Simulation summary

r2SCAN meta-GGA gives rhodium palladium silicide (RhPd$_3$Si$_2$) (space group P$\bar{6}$2m) a mass density of 9.45 g/cm^3, a decomposition energy ΔE$_d$ (compound minus competing phases) of 26 meV per atom, a cohesive energy of 5.21 eV atom⁻¹ and a Fermi-level density of states of 0.39 per eV per atom.
r2SCAN meta-GGA predicts that barium rhenium oxide (BaReO$_3$) (space group Pm$\bar{3}$m) has a mass density of 9.35 g/cm^3, a decomposition energy ΔE$_d$ (compound minus competing phases) of 51 meV per atom and a cohesive energy of 5.93 eV atom⁻¹.
r²SCAN+U+rVV10 gives alpha-MnC2O4·2H2O a mass density of 2.45 g/cm^3 and a decomposition energy ΔE$_d$ (compound minus competing phases) of 49 meV per atom.
r2SCAN meta-GGA gives Zr$_5$CN$_4$ (space group I4/m) a mass density of 7.10 g/cm^3, a decomposition energy ΔE$_d$ (compound minus competing phases) of 3 meV per atom, a cohesive energy of 7.30 eV atom⁻¹ and a Fermi-level density of states of 0.31 per eV per atom.
r²SCAN+rVV10 predicts that Nb22Se5S6 (space group C2/m) has a mass density of 7.44 g/cm^3, a decomposition energy ΔE$_d$ (compound minus competing phases) of 51 meV per atom, a cohesive energy of 6.18 eV atom⁻¹ and a Fermi-level density of states of 0.48 per eV per atom.
r²SCAN+U predicts that CaCe2NdAl3SiO12 (space group C2/c) has a mass density of 6.13 g/cm^3 and a decomposition energy ΔE$_d$ (compound minus competing phases) of 46 meV per atom.
r²SCAN+rVV10 predicts that ordered Sc$_2$Se$_{2.5}$S$_{0.5}$ (space group F222) has a mass density of 4.31 g/cm^3, a decomposition energy ΔE$_d$ (compound minus competing phases) of 6 meV per atom and a cohesive energy of 5.35 eV atom⁻¹.
r2SCAN meta-GGA gives Hf3Zr4TaC4N4 (space group R-3m) a mass density of 10.14 g/cm^3, a decomposition energy ΔE$_d$ (compound minus competing phases) of 8 meV per atom, a cohesive energy of 7.71 eV atom⁻¹ and a Fermi-level density of states of 0.25 per eV per atom.
r2SCAN meta-GGA gives VO$_2$ (vanadium(IV) oxide) (space group Pbca) a mass density of 4.51 g/cm^3, a decomposition energy ΔE$_d$ (compound minus competing phases) of 16 meV per atom and a cohesive energy of 6.07 eV atom⁻¹. When VO2 (P21/c) is measured, the density is 4.65 g/cm³ (specific gravity) and the cohesive energy is 5.96 eV per atom (heats of formation).
r²SCAN+U predicts that NiAl2HfO6 (space group R3) has a mass density of 6.54 g/cm^3.
GGA-PBEsol predicts that La3Pd20Ge6 (space group Fm-3m) has a mass density of 10.29 g/cm^3, a decomposition energy ΔE$_d$ (compound minus competing phases) of 6 meV per atom and a Fermi-level density of states of 0.40 per eV per atom.
r2SCAN meta-GGA gives Cs$_{16}$Ag$_7$BiIn$_8$Cl$_{48}$ (space group Fm$\bar{3}$m) a mass density of 4.00 g/cm^3, a decomposition energy ΔE$_d$ (compound minus competing phases) of 30 meV per atom, a cohesive energy of 3.10 eV atom⁻¹ and a Fermi-level density of states of 0.05 per eV per atom.
r²SCAN+rVV10 predicts that 3R beta-diindium triselenide has a mass density of 6.09 g/cm^3, a decomposition energy ΔE$_d$ (compound minus competing phases) of 14 meV per atom and a cohesive energy of 3.34 eV atom⁻¹. Experiment gives In2Se3 (phase not stated) a cohesive energy of 3.05 eV per atom (heats of formation). Experiment gives In2Se3 (α) a density of 5.77 g/cm³ (X-ray density).
r²SCAN+rVV10 gives Cs2Mg25Te26 (space group P-4m2) a mass density of 3.87 g/cm^3, a decomposition energy ΔE$_d$ (compound minus competing phases) of 27 meV per atom and a cohesive energy of 3.15 eV atom⁻¹.
r2SCAN meta-GGA predicts that hafnium mercury carbide (Hf$_3$Hg$_4$C$_2$) (space group P$\bar{3}$m1) has a mass density of 13.74 g/cm^3, a cohesive energy of 4.57 eV atom⁻¹ and a Fermi-level density of states of 0.547 per eV per atom.
r2SCAN meta-GGA predicts that scandium titanium carbide (ScTiC) (space group R$\bar{3}$m) has a mass density of 3.78 g/cm^3, a decomposition energy ΔE$_d$ (compound minus competing phases) of 72 meV per atom, a cohesive energy of 6.07 eV atom⁻¹ and a Fermi-level density of states of 0.45 per eV per atom.
r2SCAN meta-GGA gives antifluorite lithium sulphide a mass density of 1.66 g/cm^3, a decomposition energy ΔE$_d$ (compound minus competing phases) of -790 meV per atom and a cohesive energy of 3.54 eV atom⁻¹. Experimentally, it has a density of 1.66 g/cm³ and a cohesive energy of 3.59 eV per atom (heats of formation).
r2SCAN meta-GGA predicts that Be2GeSiN4 (space group Pmn21) has a mass density of 4.16 g/cm^3, a decomposition energy ΔE$_d$ (compound minus competing phases) of 1 meV per atom and a cohesive energy of 5.49 eV atom⁻¹.
r²SCAN+rVV10 predicts that Nb2CTeSe (space group P3m1) (no spin) has a mass density of 7.25 g/cm^3 and a cohesive energy of 6.05 eV atom⁻¹.
r2SCAN meta-GGA predicts that Ga$_{16}$As$_{15}$N (space group I$\bar{4}$3m) has a mass density of 5.35 g/cm^3 and a cohesive energy of 3.33 eV atom⁻¹.
r2SCAN meta-GGA predicts that tantalum tungsten carbide (Ta$_2$W$_2$C$_3$) (space group Pmc2$_1$) has a mass density of 15.50 g/cm^3, a decomposition energy ΔE$_d$ (compound minus competing phases) of 184 meV per atom, a cohesive energy of 8.07 eV atom⁻¹ and a Fermi-level density of states of 0.40 per eV per atom.
r2SCAN meta-GGA predicts that SeS (selenium monosulfide) (space group P3$_2$21) has a mass density of 3.25 g/cm^3, a decomposition energy ΔE$_d$ (compound minus competing phases) of 53 meV per atom and a cohesive energy of 2.69 eV atom⁻¹. Experiment gives SeS (phase not stated) a density of 3.29 g/cm³.
r²SCAN+U predicts that ordered Mg$_{0.5}$Zn$_{0.5}$Mo$_2$O$_4$ (space group F$\bar{4}$3m) has a mass density of 5.92 g/cm^3 and a decomposition energy ΔE$_d$ (compound minus competing phases) of -1 meV per atom.
r2SCAN meta-GGA gives intermetallic Na$_2$PtCuSn$_2$ (space group P2$_1$/c) a mass density of 7.05 g/cm^3, a decomposition energy ΔE$_d$ (compound minus competing phases) of 47 meV per atom, a cohesive energy of 3.35 eV atom⁻¹ and a Fermi-level density of states of 0.34 per eV per atom.